First-principles data

r2SCAN + T-matrix and Boltzmann transport predicts that Sn on Zn's site in zinc-blende ZnSe (space group F-43m) (charge +2, no free-carrier scattering, 1e20 defects/cm³) (remark: this method missed its lab check on dopants that give free carriers; the change in the bonds probably reaches beyond the atoms calculated) has a lattice thermal conductivity at 300 K (with only the defect's mass change) of 16.1 W/(m K).
HSE06 (partly with r2SCAN force constants) + T-matrix and Boltzmann transport predicts that Niᵢ in 4H-carborundum (space group P6₃mc, No. 186) (4H structure, charge-neutral defects, mean over crystallographic directions) (remark: the same calculation in r2SCAN missed its lab check; from a small supercell, whose images affect the defect strongly) has a lattice thermal conductivity at 300 K (1e17 defects/cm³) of 468 W/(m K), a lattice thermal conductivity at 300 K (1e18 defects/cm³) of 443 W/(m K), a lattice thermal conductivity at 300 K (1e19 defects/cm³) of 356 W/(m K) and a lattice thermal conductivity at 300 K (1e20 defects/cm³) of 206 W/(m K).
PBEsol (partly with r2SCAN force constants) + T-matrix and Boltzmann transport predicts that Co on B's site in zinc-blende BP (space group F-43m) (charge +1, 1 unpaired electron, no free-carrier scattering) (remark: the same calculation in r2SCAN missed its lab check on dopants that give free carriers; leaves out scattering by the defect's spin or reorientation; rough, as it's largely extrapolated to long waves; rough, as its spin state depends on the k-points) has a lattice thermal conductivity at 300 K (1e21 defects/cm³) of 26.2 W/(m K).
HSE06 (partly with r2SCAN force constants) + T-matrix and Boltzmann transport gives Sn_Si in β-trisilicon tetranitride (defect charge -2, off-center Sn resembling an interstitial next to a vacancy, scattering by free carriers excluded, mean over crystal directions) (remark: the same calculation in r2SCAN missed its lab check on dopants that give free carriers; the defect's scattering is probably a little low; this method makes the pure crystal's conductivity far too high) a lattice thermal conductivity at 300 K (1e17 defects/cm³) of 203 W/(m K), a lattice thermal conductivity at 300 K (1e18 defects/cm³) of 194 W/(m K), a lattice thermal conductivity at 300 K (1e19 defects/cm³) of 149 W/(m K) and a lattice thermal conductivity at 300 K (1e20 defects/cm³) of 62.9 W/(m K).
HSE06 (partly with r2SCAN force constants) + T-matrix and Boltzmann transport gives H on P's site in zinc-blende InP (space group F-43m) (charge +2, H relaxed off the site, no free-carrier scattering, 1e20 defects/cm³) (remark: the same calculation in r2SCAN missed its lab check on dopants that give free carriers) a lattice thermal conductivity at 300 K (with only the defect's mass change) of 63.6 W/(m K).
r2SCAN + T-matrix and Boltzmann transport gives Li on Ga's site in ZnInGaO4 (space group R3m) (ordered model, charge -2, no free-carrier scattering, 1e20 defects/cm³, averaged over directions) (remark: this method missed its lab check on dopants that give free carriers; the defect's scattering is probably a little low; the real, disordered material conducts heat much less well) a lattice thermal conductivity at 300 K (with only the defect's force-constant change) of 20.2 W/(m K).
HSE06 (partly with r2SCAN force constants) + T-matrix and Boltzmann transport gives P_O in α-aluminium oxide (space group R-3c, No. 167) (charge state -1, free-carrier scattering neglected, defect concentration 1 × 10²⁰ cm⁻³, directionally averaged) (remark: the same calculation in r2SCAN missed its lab check on dopants that give free carriers; the defect's scattering is probably a little low) a lattice thermal conductivity at 300 K (with only the defect's force-constant change) of 28.1 W/(m K).
PBEsol (partly with r2SCAN force constants) + T-matrix and Boltzmann transport predicts that Pt_Al in aluminium nitride (q = -3, Pt relaxed off-site, no electron–phonon scattering, defect density 1e20 cm⁻³, isotropic average) (remark: the same calculation in r2SCAN missed its lab check on dopants that give free carriers) has a lattice thermal conductivity at 300 K (with only the defect's mass change) of 111 W/(m K).
PBEsol (partly with r2SCAN force constants) + T-matrix and Boltzmann transport predicts that Zn on C's site in C (space group Fd-3m) (charge +1, 3 unpaired electrons, no free-carrier scattering) (remark: the same calculation in r2SCAN missed its lab check on dopants that give free carriers; leaves out scattering by the defect's spin or reorientation; from a small supercell, whose images affect the defect strongly) has a lattice thermal conductivity at 300 K (1e17 defects/cm³) of 2290 W/(m K), a lattice thermal conductivity at 300 K (1e18 defects/cm³) of 2150 W/(m K), a lattice thermal conductivity at 300 K (1e19 defects/cm³) of 1560 W/(m K) and a lattice thermal conductivity at 300 K (1e20 defects/cm³) of 592 W/(m K).
r2SCAN + T-matrix and Boltzmann transport predicts that Y_In in c-indium sesquioxide (C2 site of the In sublattice, no net charge) (remark: this method missed its lab check) has a lattice thermal conductivity at 300 K (1e17 defects/cm³) of 13.4 W/(m K), a lattice thermal conductivity at 300 K (1e18 defects/cm³) of 13.4 W/(m K), a lattice thermal conductivity at 300 K (1e19 defects/cm³) of 13.4 W/(m K), a lattice thermal conductivity at 300 K (1e20 defects/cm³) of 13.3 W/(m K) and a lattice thermal conductivity at 300 K (1e21 defects/cm³) of 12.0 W/(m K).
PBEsol (partly with r2SCAN force constants) + T-matrix and Boltzmann transport predicts that C on B's site in BN (space group F-43m) (charge -1, C relaxed off the site, no free-carrier scattering, 1e20 defects/cm³) (remark: the same calculation in r2SCAN missed its lab check on dopants that give free carriers) has a lattice thermal conductivity at 300 K (with only the defect's mass change) of 866 W/(m K).
PBEsol (partly with r2SCAN force constants) + T-matrix and Boltzmann transport predicts that Er_Si in elemental silicon (defect charge -1, Er in a relaxed off-site position, scattering by free carriers excluded, 1e20 defects per cm³) (remark: the same calculation in r2SCAN missed its lab check on dopants that give free carriers; from a small supercell, whose images affect the defect strongly; rough, as it relaxed to another structure than r2SCAN's; that move may be an artifact of one k-point; rough, as its distortion may be an artifact of one k-point) has a lattice thermal conductivity at 300 K (with only the defect's mass change) of 54.4 W/(m K) and a lattice thermal conductivity at 300 K (with only the defect's force-constant change) of 44.5 W/(m K).
PBEsol (partly with r2SCAN force constants) + T-matrix and Boltzmann transport gives W_Al in zinc-blende aluminum monophosphide (space group F-43m, No. 216) (q = +1, 2 unpaired spins, without phonon-carrier scattering) (remark: the same calculation in r2SCAN missed its lab check on dopants that give free carriers; the defect's scattering is probably a little low; leaves out scattering by the defect's spin or reorientation) a lattice thermal conductivity at 300 K (1e17 defects/cm³) of 81.7 W/(m K), a lattice thermal conductivity at 300 K (1e18 defects/cm³) of 76.0 W/(m K), a lattice thermal conductivity at 300 K (1e19 defects/cm³) of 58.7 W/(m K), a lattice thermal conductivity at 300 K (1e20 defects/cm³) of 30.5 W/(m K) and a lattice thermal conductivity at 300 K (1e21 defects/cm³) of 9.26 W/(m K).
HSE06 (partly with r2SCAN force constants) + T-matrix and Boltzmann transport predicts that Hf on Ga's site in beta-Ga2O3 (space group C2/m) (octahedral Ga site, charge +1, no free-carrier scattering, 1e20 defects/cm³, averaged over directions) (remark: the same calculation in r2SCAN missed its lab check on dopants that give free carriers; the defect's scattering is probably a little low) has a lattice thermal conductivity at 300 K (free paths limited by boundaries to 20 nm) of 5.01 W/(m K), a lattice thermal conductivity at 300 K (free paths limited by boundaries to 100 nm) of 7.49 W/(m K) and a lattice thermal conductivity at 300 K (free paths limited by boundaries to 1000 nm) of 10.8 W/(m K).
PBEsol (partly with r2SCAN force constants) + T-matrix and Boltzmann transport gives Zr_B in cubic boron monoarsenide (space group F-43m, No. 216) (Zr relaxes away from the ideal site, net defect charge +1, phonon scattering by carriers not included) (remark: the same calculation in r2SCAN missed its lab check on dopants that give free carriers; from a small supercell, whose images affect the defect strongly) a lattice thermal conductivity at 300 K (1e17 defects/cm³) of 1220 W/(m K), a lattice thermal conductivity at 300 K (1e18 defects/cm³) of 953 W/(m K), a lattice thermal conductivity at 300 K (1e19 defects/cm³) of 361 W/(m K) and a lattice thermal conductivity at 300 K (1e20 defects/cm³) of 98.0 W/(m K).
r2SCAN + T-matrix and Boltzmann transport predicts that Pt_Sn in rutile tin(IV) oxide (space group P4₂/mnm, No. 136) (charge state 0, orientational average) (remark: this method missed its lab check) has a lattice thermal conductivity at 300 K (1e17 defects/cm³) of 47.1 W/(m K), a lattice thermal conductivity at 300 K (1e18 defects/cm³) of 47.1 W/(m K), a lattice thermal conductivity at 300 K (1e19 defects/cm³) of 46.5 W/(m K), a lattice thermal conductivity at 300 K (1e20 defects/cm³) of 41.8 W/(m K) and a lattice thermal conductivity at 300 K (1e21 defects/cm³) of 24.9 W/(m K).